Calculated properties

AlGd (100) surface (space group Pbcm), terminated by Al over Gd
functional: r2SCAN meta-GGA
surface energy σ: 1.19 J m⁻²

In4Mg4Sr3 (100) surface (space group Immm), terminated by In4Mg4Sr3 over In4Mg4Sr3
functional: r2SCAN meta-GGA
surface energy σ: 0.79 J m⁻²

Ge2O7Y2 (100) surface (space group P4_32_12), terminated by O (out of YGeO2) over a half layer of O, a half layer of O, YGeO (out of YGeO2) and Y
functional: r2SCAN meta-GGA
surface energy σ: 1.44 J m⁻²

ClO3SeSm (001) surface (space group Pnma), terminated by OCl over Se
functional: r2SCAN meta-GGA
surface energy σ: 0.71 J m⁻²